Calculated properties

When the recoil ejection of Mo from the surface of initially clean Mo(110) with 1.2 S atoms added per nm² (single MD trajectory, 7.748 eV outward normal recoil of Mo (10 Mo-Mo, 1 Mo-S surface bonds, depth 1.66 Å below the top atom), cell area 0.84 nm², 0 K) is calculated with r2SCAN molecular dynamics, the attractive force drawing Mo back to the surface after 14.56 fs is 2.72 eV/Å, the attractive force drawing Mo back to the surface after 27.2 fs is 2.71 eV/Å, the attractive force drawing Mo back to the surface after 44.22 fs is 2.18 eV/Å, the attractive force drawing Mo back to the surface after 63.65 fs is 2.08 eV/Å, the attractive force drawing Mo back to the surface after 82.48 fs is 1.94 eV/Å and the attractive force drawing Mo back to the surface after 112.13 fs is 1.43 eV/Å.